Computed values

At the optB88-vdW//rev-vdW-DF2 level, CH3CH2CH* dissociating to CH3CH2C* + H* on Al/Cu-terminated θ-CuAl2(101) (remark: the same calculation in rev-vdW-DF2 missed its lab check) shows an activation energy from the adsorbed reactant of 1.20 eV.

According to RPBE//rev-vdW-DF2, the reaction H2O2* → 2 OH* on Mo(110) precovered with 4.5 N(CH3)2 per nm² (1.12 nm² cell) (remark: the layer rearranges into a higher form than its reference, and a lower one may exist; only an estimate, as no saddle converged) has a transition-state energy relative to the separately adsorbed products of 4.56 eV.

According to r2SCAN+rVV10//rev-vdW-DF2, acac release from adsorbed SiI2OC(CH3)(CHC(CH3)(O)) to give adsorbed acac and adsorbed SiI2 on Ni/Si-terminated NiSi(010) (axes b < a < c) (acac: acetylacetonate) (remark: not checked against measurements) has a reaction energy with each species adsorbed separately of -1.06 eV.

According to RPBE//r2SCAN+rVV10, the etch step (*Ge)2(*GeH)Ge(SH) + HF(g) + H2O(g) → (*Ge)(*GeH)GeF(SH) + *GeH + H2O(g) (HF breaking the Ge-Ge back bond, with H2O as the proton's relay) on Ge(100)-(2×1) with mixed SH/H termination, one SH and one H on every dimer, all SH on a common side of the row (initial geometry of the site Ge: Ge–S 2.26 Å, Ge–Ge 2.45, 2.46 and 2.50 Å, 1.28 nm² in-plane cell) (remark: not checked against measurements) has a total binding energy of the two co-adsorbed molecules before reaction (negative if bound) of -0.42 eV, a reaction energy from the separated reactants to the separated products of 0.83 eV, a ΔE (separated reactants → separated products, best site) of 0.66 eV and an energy change from the separated reactants to the products as adsorbed, desorption not included of 0.84 eV.

At the PBEsol ΔSCF on r2SCAN+rVV10 geometries level, a surface Hf atom (bonded to 6 O, and to N of the adsorbate; 0.9 Å below the adsorbate-free surface's top heavy atom; one of 3 alike) beside the adsorbed product of the step Zr(NMe2)4 → Zr(NMe2)3* + NMe2* on HfO2(-111) (monoclinic, clean surface) (surface coverage 0.76 nm⁻²) (remark: its lab check passed, but had no case like this; its calibration, in a metal, may not carry over; the product may have lower forms; less sure for a transition metal in a compound) shows a Hf 4f7/2 core-level binding energy (CLBE, from the surface's pre-adsorption vacuum level, aligned to one measured peak) of 21.20 eV.

At the DFT-r2SCAN level, Sb diffusion along the Σ11 (113)[1-10] symmetric tilt grain boundary in fcc Rh (remark: this method missed its lab check) shows a relative energy of substitutional Sb, referenced to the most stable Sb state there of 0.00 eV and a relative energy of the substitutional Sb–vacancy pair on Rh sites, referenced to the most stable Sb state there of 1.00 eV.

According to rev-vdW-DF2//r2SCAN+rVV10, the reaction Sn(tfac)4* + 4 H* (on O) → Sn vacancy holding 4 H + Sn(tfac)4(g) (tfac = trifluoroacetylacetonate) at a top Sn atom (originally bonded to 5 O) on bare rutile SnO2(110) (1.29 nm² cell) (remark: not checked against measurements; a state may be metastable; crowded by its periodic images; sensitive to the slab's thickness) has a ΔE_des of the etch product of 2.55 eV.

At the r2SCAN molecular dynamics level, one impact of a neutral 25 eV O atom on reconstructed, unterminated β-Si3N4(0001) slab (normally incident, aimed 1.78 Å from N at depth 0.8 Å and 0.46 Å from Si at depth 1.9 Å, substrate temperature 0 K, depths relative to the highest substrate atom, negative above it) (remark: one trajectory, not a mean) shows a slab KE at t = 0.5 fs of 0.00 eV, a slab KE at t = 4.1 fs of 0.00 eV, a slab KE at t = 7.7 fs of 0.01 eV, a slab KE at t = 11.3 fs of 0.09 eV, a slab KE at t = 15.6 fs of 2.61 eV and a slab KE at t = 16.2 fs of 4.81 eV.

According to DFT-r2SCAN, an O atom (bonded to 2 Ga and 1 Zn; 2.57 Å from the defect) at an O vacancy holding two H (charge 0; as two H on metals; the missing O was bonded to 2 Ga and 1 Zn; nearest metals Ga at 1.7 Å, Zn at 1.8 Å, Ga at 2.1 Å, Ga at 3.0 Å and Ga at 3.3 Å) in amorphous ternary oxide containing gallium and zinc in a mole ratio of 2 to 1 (remark: such values missed their lab check; a learned potential made the glass) has a ¹⁷O quadrupolar coupling constant C_Q of 5.46 MHz and an electric-field-gradient (EFG) asymmetry η of 0.78.

According to DFT-r2SCAN, the H-O pair (interstitial H and interstitial O) in RuAl in Pm-3m (CsCl type structure, 108-site supercell) (remark: not checked against measurements; only an order of magnitude, with no vibrational entropy) has a common logarithm of the equilibrium pair formation constant at 100 °C (pairs over the product of unbound solutes, each normalised per host atom, at infinite dilution) of 0.8 and a common logarithm of the equilibrium pair formation constant at 400 °C (pairs over the product of unbound solutes, each normalised per host atom, at infinite dilution) of 0.6.

At the DFT-r2SCAN level, (10-11) cleavage of ZrB2 in No. 191 (AlB2 type structure, separation across a 1.45 Å gap, B/B terminations) shows a surface broken bond density D_b of 49.2 per nm² and a longitudinal stiffness coefficient C_nnnn along the plane normal n of 584 GPa.

At the r2SCAN+rVV10 level, Zn/Zr co-doped rocksalt Al0.75Sc0.25N with 4.17% Zn and 4.17% Zr on the cation sites (zero external stress, random alloy modelled by one Al32Sc12Zr2Zn2N48 SQS) (remark: not checked against measurements) shows an a of 4.211 Å.

At the LAK on r2SCAN geometries level, a Zn atom (bonded to 4 O at 1.92 to 2.24 Å) in amorphous oxide with a metal composition of In:Ga:Zn = 1:4:1 (undefected host, quenched structure no. 6) (remark: such values missed their lab check; a learned potential made the glass) shows a ⁶⁷Zn NQCC (C_Q) of 48.5 MHz.

According to ωB97M-V/SMD//B3LYP-D4 with no outer waters and a literature proton hydration energy, the dissociation of aqueous [Fe(C6H4O2)(H2O)4] into [Fe(C6H4O2)(OH)(H2O)2]⁻, H⁺ and H2O (ligand, in any protonation state: catecholate) (remark: this method missed its lab check; the method's mean absolute error on like measurements is 4.1 log units) has a pK_a at 25 °C of 9.8 and a standard Gibbs free energy change for the reaction at 25 °C of 56.1 kJ/mol.

At the LAK on r2SCAN geometries level, GaP (F-43m) with Si on 3.12% of the Ga sites (7.7×10²⁰ cm⁻³) (periodic array of neutral dopants, at the undoped r2SCAN lattice, no spin-orbit coupling) (remark: not checked against measurements; the sampled k-points may miss some valleys) shows a Fermi energy measured from the bottom of the conduction band of 0.202 eV.

At the r2SCAN on HSE06 geometries level, a vacant Y site next to a Ge-on-Y substitution (Va_Y–Ge_Y) in cubic Y2O3 in No. 206 (charge -1, spin 1/2, on the Y site with 6 O at a mean 2.28 Å and the Y site with 6 O at a mean 2.28 Å, about C1 symmetry, nucleus: Y with 6 O at 2.20 to 2.50 Å, 2.22 Å from the atom with the most spin) (remark: this charge is never the stable one; the isotropic part lacks core polarization) shows a ⁸⁹Y isotropic hyperfine coupling constant of 8.68 MHz and an axial component b of the ⁸⁹Y hyperfine tensor (where A∥ = a + 2b) of -0.20 MHz.

According to PBEsol ΔSCF on r2SCAN+rVV10 geometries, an N atom (in a molecule with no bond to the surface; bonded to 2 C and Hf; one of 3 alike) of intact adsorbed HfCp(NMe2)3 on Si(100)-(2×1), with one OH and one H on each dimer, and every OH on the same side of the row (coverage 0.85 per nm²) (remark: not checked against measurements; the surface is metastable, as it has a lower form) has a N 1s core-level shift (CLS) vs. N bonded to 2 C and Hf in gas-phase CpHf(NMe2)3, averaged over 3 such atoms of 0.03 eV.

At the DD-PBE0 on HSE06 geometries level, Fe on La's site in hexagonal La2O3 in P-3m1 (charge +3, spin 2, about C1 symmetry, nucleus: O with 1 Fe at 1.73 Å and 3 La at 2.65 to 2.79 Å, 1.73 Å from the atom with the most spin) (remark: this charge is never the stable one; a lower, rearranged state exists; the sign means little, as η is near 1) shows a nuclear quadrupole coupling constant of ¹⁷O of -2.11 MHz.

At the ωB97M-V/C-PCM//B3LYP-D4 level, the aqueous oxidation of the Si-Si bond of SiH(NH2)2-SiH3 (a cluster model of silicon-rich nitride) by H2O2 (stepwise oxidation mechanism, 3 additional explicit waters, etchant concentration 1 mol/L) (remark: this method missed its lab check; no saddle was found, so a constrained structure stands in for it) shows a free energy of the Si–O bond-forming transition state TS1 relative to the isolated reactants at 25 °C of 64.8 kJ/mol.

According to transition-state theory with Eckart tunneling on ωB97M-V//ωB97X-D3(BJ), the metathesis reaction Co(CH2CHCH2)(CO)3 + TiCl4 → CoCl(CO)3 + Ti(CH2CHCH2)Cl3 in the gas phase (remark: not checked against measurements; needs a change of spin, so may be far slower; another path, which needs no crossing of spins, may set the rate) has a log10 of the high-pressure-limit rate constant (cm³ molecule⁻¹ s⁻¹) for the triplet pathway at 100 °C of -24.9, a log10 of the high-pressure-limit rate constant (cm³ molecule⁻¹ s⁻¹) for the triplet pathway at 200 °C of -22.4, a log10 of the high-pressure-limit rate constant (cm³ molecule⁻¹ s⁻¹) for the triplet pathway at 300 °C of -20.8 and a log10 of the high-pressure-limit rate constant (cm³ molecule⁻¹ s⁻¹) for the triplet pathway at 400 °C of -19.6.

According to optB88-vdW//rev-vdW-DF2, the reaction Ir(C2H4)2(acac)* + H* → Ir(C2H4)2* + Hacac* on Ir(211) (Hacac: acetylacetone (enol), acac: acetylacetonate) (remark: the same calculation in rev-vdW-DF2 missed its lab check; DFT didn't follow the whole path) has a ΔE‡ from the separately adsorbed reactants of 0.75 eV.

According to DFT-HSE06, a Hf-on-Al substitution (Hf_Al) in AlN (charge -1, spin 1, about Cs symmetry, nucleus: Al with 4 N at 1.87 to 1.90 Å, 3.07 Å from the atom with the most spin) (remark: the ground state is unsure; the isotropic part lacks core polarization) has an isotropic component of the aluminum-27 hyperfine interaction of 15.2 MHz and a ²⁷Al dipolar hyperfine coupling b (A_∥ = a_iso + 2b) of -0.24 MHz.

At the r2SCAN+rVV10 level, a C atom (bonded to O and 2 C, and to Ru of the surface; C-O 1.39 Å, C-C 1.46 to 1.51 Å, C-surface Ru 2.32 Å; one of 2 alike) of intact adsorbed Ru(acac)3 on bare Ru(0001) (coverage 0.63 per nm²) (remark: partly dissociated, with a bond stretched by over 18%) shows a vertical offset Δz from the highest non-H atom of the pre-adsorption surface of 2.1 Å.

At the DFT-r2SCAN level, an O atom (bonded to 1 Ga and 2 Zn; 3.72 Å from the defect) at interstitial H (charge -1; as a hydroxyl; nearest metals Zn at 2.3 Å, Zn at 2.5 Å, Zn at 2.6 Å, Zn at 2.6 Å and Ga at 2.8 Å) in amorphous ternary oxide containing gallium and zinc in a mole ratio of 1 to 1 (remark: such values missed their lab check; a learned potential made the glass; metals trap two of the electrons) shows a ¹⁷O quadrupolar coupling constant C_Q of 4.47 MHz and an electric-field-gradient (EFG) asymmetry η of 0.22.